DFT results

Crystal; Space group; Case; experimental value; Method; Remark; Surface energy per unit area [J m⁻²]
B19 IrW(100) surface; -; slab thickness = 6.7 Å; -; DFT (r2SCAN); -; 2.93
In₃P₂As(112̄0) surface; P3m1; slab thickness = 4.2 Å; -; DFT (LDA); -; 0.61
B1 hafnium nitride(001) surface; -; slab thickness = 13.6 Å; -; DFT (PBE); -; 1.42
orthorhombic MnP; Pnma; (001) surface, 5.8 Å film; -; DFT (LDA); doubtful: it includes the strain energy of another functional's geometry; 2.75
Pd₂LiSb(110) surface; Fm3̄m; slab thickness = 11.3 Å; -; DFT (PBE); -; 0.70
VIr3; I4/mmm; (100) surface, 5.7 Å film; -; DFT (PBEsol); -; 3.51
chalcopyrite magnesium silicon nitride(110) surface; -; slab thickness = 11.4 Å; -; DFT (PBEsol); -; 2.20
ordered Sn₀.₅Si₂.₅C(010) surface; Cm; slab thickness = 3.6 Å; -; DFT (r2SCAN); doubtful: it includes the strain energy of another functional's geometry; 0.94
Ga₂CaAs₂(112̄0) surface; R3̄m; slab thickness = 8.1 Å; -; MACE-MPA-0 (machine-learned potential); -; 0.65
AgTi₂(001) surface; I4/mmm; slab thickness = 17.8 Å; -; PET-OMat-S (machine-learned potential); -; 2.51
Li₂ClF(110) surface; P4/mmm; slab thickness = 7.2 Å; -; PBEsol+D3(BJ); doubtful: the cells may differ in a second way, such as a distortion that only some of them made, so their differences needn't come from the stated change; 0.24
bronze-phase titanium dioxide(100) surface; -; slab thickness = 11.6 Å; TiO2 (rutile, P42/mnm): mean surface energy 2.2 J/m² (surface enthalpy); DFT (PBEsol); doubtful: the cell's symmetry or starting geometry may have kept it from a lower structure; 1.54
AlGaInN₃(100) surface; P2₁; slab thickness = 14.7 Å; -; revPBE+D3(BJ); doubtful: it includes the strain energy of another functional's geometry; 2.14
zinc tin nitride (ZnSnN₂); P6̄m2; (112̄0) surface plane, slab thickness = 5.4 Å; -; DFT (PBEsol); -; 1.08
Heusler FeCo₂Si(110) surface; -; slab thickness = 7.9 Å; -; MACE-MPA-0 (machine-learned potential); -; 2.06
xenotime-type lutetium phosphate(110) surface; -; slab thickness = 9.6 Å; -; PET-OMat-S+D3(BJ) (machine-learned potential); -; 1.23
L12 Fe3Pd; Pm-3m; (111) surface, 8.6 Å film; -; DFT (r2SCAN); doubtful: it includes the strain energy of another functional's geometry; 2.02
Cu₂Pt(112̄0) surface; P3̄m1; slab thickness = 6.7 Å; -; LDA (VWN); doubtful: it includes the strain energy of another functional's geometry; 2.25
AuLiGa; F-43m; (110) surface, 6.4 Å film; -; PBE+D3(BJ); doubtful: it includes the strain energy of another functional's geometry; 0.97
ordered Sc₀.₇₅Al₀.₂₅N(112̄0) surface; R3̄m; slab thickness = 4.7 Å; -; PET-OMat-S (machine-learned potential); -; 2.80
ordered Mg₀.₂₅Zn₀.₇₅O(010) surface; Amm2; slab thickness = 11.7 Å; -; PET-OMAD-S (machine-learned potential); -; 2.82
InGaZnO4; R3m; (11-20) surface, 5.0 Å film; -; SevenNet-l3i5 (machine-learned potential); doubtful: the cell's symmetry or starting geometry may have kept it from a lower structure; 1.06
NiCo₂Si₆(100) surface; Immm; slab thickness = 5.7 Å; -; DFT (PBE); -; 1.62
MgZrRuGa; F-43m; (110) surface, 4.5 Å film; -; DFT (PBEsol); -; 1.49